[r²SCAN] monoclinic HfO2 in P21/c, Mg on Hf's site next to Sc on Hf's site, charge -1: QTAIM charge of a single O atom 1.2 Å away from the defect centre = -1.38 e, QTAIM charge of a single O atom 1.9 Å away from the defect centre = -0.74 e, QTAIM charge of a single O atom 2.4 Å away from the defect centre = -1.31 e, QTAIM charge of a single O atom 2.7 Å away from the defect centre = -1.38 e, QTAIM charge of a single O atom 2.9 Å away from the defect centre = -1.35 e, Bader charge of one O atom 3.0 Å from the defect center (lower value of the 2 types at that distance) = -1.38 e